TaVCo6 (Cmmm), 1 + 1 superlattice
functional: MACE-MPA-0 (machine-learned potential)
incompressibility: 209 GPa

HgZnSiS<sub>4</sub> (I-4)
functional: PET-OMAD-S (machine-learned potential)
incompressibility: 41 GPa

trigonal Cd4TeSSe2 (P3m1), SL with (m, n) = (1, 1)
functional: Stillinger-Weber (force field)
incompressibility: 51 GPa

ZnSnSbAs (I212121), 1 + 1 superlattice
functional: PET-MAD-S 1.6 (machine-learned potential)
incompressibility: 51 GPa

GaSb (gallium antimonide)
functional: PET-OMat-S (machine-learned potential)
incompressibility: 46 GPa
measured: bulk modulus 56.3 GPa (zincblende)

FeSeS (P2/m), 1 + 1 superlattice
functional: DFT-PBEsol
incompressibility: 149 GPa

TiCrNi<sub>2</sub>Sb<sub>2</sub> (titanium chromium nickel antimonide) (R3m)
functional: SevenNet-l3i5 (machine-learned potential)
incompressibility: 126 GPa

In<sub>6</sub>PNAs<sub>4</sub> (Pmm2), superlattice period 1 + 1
functional: PBE+D3
incompressibility: 59 GPa

Ta<sub>2</sub>W<sub>2</sub>GeSi<sub>7</sub> (Imm2), superlattice period 1 + 1
functional: SevenNet-l3i5 (machine-learned potential)
incompressibility: 200 GPa

MoWN2 (P3m1), 2 + 2 superlattice
functional: SevenNet-0 (machine-learned potential)
incompressibility: 358 GPa

AgAlSeS (P-4), superlattice period 2 + 2
functional: PET-OMAD-S (machine-learned potential)
incompressibility: 64 GPa

TaNb3C2N2 (Pmm2), 1 + 1 superlattice
functional: MACE-MPA-0 (machine-learned potential)
incompressibility: 330 GPa